Computed values

Pd2CuAg [R-3m] (pH: 0) was studied in r²SCAN, where its r²SCAN oxygen adsorption potential equals 0.68 V, its oxygen electrosorption valency γ (r²SCAN meta-GGA) equals -1.9, its r2SCAN adsorption potential U_ads(*OH) equals 0.84 V and its electrosorption valency of OH (r2SCAN) equals -1.0.